[harmonic transition-state theory on optB88-vdW//rev-vdW-DF2] TiSi(210) surface reaction SiHBr2* → SiBr2* + H* (Si-terminated slab, cell edges b < c < a) (remark: the same calculation in rev-vdW-DF2 missed its lab check on barriers): base-10 logarithm of the forward reaction rate constant in s⁻¹ at 200 °C = 6.5, base-10 logarithm of the forward reaction rate constant in s⁻¹ at 300 °C = 7.7, base-10 logarithm of the forward reaction rate constant in s⁻¹ at 400 °C = 8.5, log10 of the site-normalized backward rate constant in s⁻¹ at unit coverages, 300 °C = 8.5
[LAK on r2SCAN geometries] amorphous InGaZnO4 (cooled at 270 K/ps), In atom (bonded to 6 O at 2.13 to 2.24 Å), defect-free, quenched sample 4 (remark: such values missed their lab check, which had only other elements; a learned potential made the glass): C_Q(¹¹⁵In) = -149 MHz